Simulation summary

aqueous conversion of [Zn(C4H4O5)(H2O)5] (octahedral, singlet, ligand bound by 1 carboxyl O, protonated at alcohol O) to [Zn(C4H4O5)(H2O)4] (octahedral, singlet, ligand bound by 2 carboxyl O, protonated at alcohol O), balanced by liquid water; ligand, in any protonation state: L-malate by PBE0-D3(BJ)/SMD//B3LYP-D4 with no outer waters (remark: not checked against measurements) => standard Gibbs energy change at 25 °C 10.2 kJ/mol